DFT results

[G0W0@r2SCAN (with r2SCAN's spin-orbit coupling added)] trigonal AgAlS2 (P3m1): theoretical least direct gap by G0W0 with spin-orbit coupling = 3.14 eV, theoretical excess of the least direct gap over the band gap by G0W0 with spin-orbit coupling = 0.07 eV
[G0W0@r2SCAN (with r2SCAN's spin-orbit coupling added)] tetragonal AcInSe2 (I4_1/amd): theoretical least direct gap by G0W0 with spin-orbit coupling = 1.67 eV, theoretical excess of the least direct gap over the band gap by G0W0 with spin-orbit coupling = 0.54 eV